Simulation summary

Y2Ir3Ge5 in Ibam, r2SCAN structure, axes c < a < b by HSE06 -> average Fermi velocity 4.62 ×10⁵ m/s